Simulation summary

At the PBEsol level, SnGeO3 (Cmcm) (remark: doubtful) shows a harmonic mean of the directional hole effective masses of 0.755 m₀.